Computed values

We ran HSE06 on FeK₂GeTe₄ (#121) (+1% strain along the [001] axis, no transverse cell relaxation) and found that its calculated band gap is 1.0 eV.
When zirconium arsenide (Zr₂As) (#139) (+2% uniaxial strain parallel to [001]) is calculated with r2SCAN, the calculated band gap is 0.0 eV.
When niobium titanium carbide (NbTiC₂) (#59) (lattice fixed to that of ZrTiC₂) is calculated with HSE06, the calculated band gap is 0.0 eV.
We ran HSE06 on lead hafnium zirconium oxide (Pb₃Hf₂ZrO₉) (#156) and found that its calculated band gap is 4.2 eV.
We ran evGW@r2SCAN on Cd₂RbBO₃Cl₂ (#155) and found that its calculated band gap is 5.7 eV.
When lutetium titanium nitride (LuTiN₂) (#166) is calculated with r2SCAN, the calculated band gap is 0.0 eV.
When gallium aluminum selenide (GaAlSe₃) (#9) is calculated with HSE06, the calculated band gap is 2.3 eV.
When InAlO3 (R3c) is calculated with HSE06, the calculated band gap is 4.2 eV.